Simulation summary

GeB₂O₅ in C2, No. 5; r²SCAN; crystal density: 3.62 g/cm³; signed distance to the hull of all other phases (positive above): 77 meV/atom; cohesion energy: 6.00 eV per atom
ordered Cd₀.₅Zn₀.₅Te₀.₅Se₀.₅ in R3m, No. 160; r2SCAN+rVV10; crystal density: 5.65 g/cm³; signed distance to the hull of all other phases (positive above): 32 meV/atom; cohesion energy: 2.70 eV per atom
Ge₃O₃N₂ in Cmc2₁, No. 36; r²SCAN; crystal density: 5.81 g/cm³; signed distance to the hull of all other phases (positive above): 170 meV/atom; cohesion energy: 4.64 eV per atom
MgFe₂PdO₆ in R3, No. 146; r2SCAN+U; crystal density: 5.45 g/cm³; signed distance to the hull of all other phases (positive above): 34 meV/atom
La3Mo2O10 in P1; r2SCAN+U; crystal density: 5.93 g/cm³; signed distance to the hull of all other phases (positive above): 47 meV/atom
Be₃Si₃O₆N₂ in R3, No. 146; r²SCAN; crystal density: 3.00 g/cm³; signed distance to the hull of all other phases (positive above): 72 meV/atom; cohesion energy: 6.23 eV per atom
Ra3ThHg4 in P4/mmm; GGA-PBEsol; crystal density: 10.56 g/cm³; DOS at EF: 0.63 per eV per atom
MgPt₃O₆ in Cmmm, No. 65; r²SCAN; crystal density: 10.46 g/cm³; signed distance to the hull of all other phases (positive above): -42 meV/atom; cohesion energy: 4.71 eV per atom